First-principles data

| Crystal | Space group | Method | Photon energy at which the direct absorption coefficient reaches 1 μm⁻¹ [eV] | Calculated onset–gap separation (E_onset − E_gap) [eV] | Photon energy at which the direct absorption coefficient reaches 10 μm⁻¹ [eV] | α_dir(589 nm) [per μm] | Limiting efficiency of a 0.5-micrometre-thick solar cell based on the direct absorption spectrum [%] |
|---|---|---|---|---|---|---|---|
| zinc aluminum vanadium oxide ZnAl2VO6 | C2/c, monoclinic | r2SCAN+U shifted to the HSE06 gap | 2.94 | 0.02 | 4.92 | 0.00 | 4.2 |
| potassium lead oxide K6PbO5 | I4mm, tetragonal | r2SCAN shifted to the HSE06 gap | 3.14 | 0.37 | 3.56 | 0.00 | 2.8 |
| C6H8N12Zn | P-1, triclinic | r2SCAN+rVV10 shifted to the HSE06 gap | 4.77 | 0.25 | 5.84 | 0.00 | 0.0 |
| TlCu(SO4)(OH) | P21/m | r2SCAN+rVV10 shifted to the HSE06 gap | 4.10 | 0.21 | 4.97 | 0.00 | 0.0 |
| K2Fe(SeO4)2·2H2O | P-1, triclinic | r2SCAN+U shifted to the HSE06 gap | 4.15 | 1.03 | 6.28 | 0.00 | 0.4 |
| C15H9F5N2O2 | P-1, triclinic | r2SCAN+rVV10 shifted to the HSE06 gap | 4.11 | 0.02 | 4.81 | 0.00 | 0.0 |
| Ba3EuBr4F4 | P4mm | r2SCAN+rVV10 shifted to the HSE06 gap | 4.39 | 1.10 | 8.43 | 0.00 | 0.3 |
| RbTiBr5 | Imm2 | r2SCAN+rVV10 shifted to the HSE06 gap | 3.02 | 0.10 | 3.24 | 0.00 | 4.3 |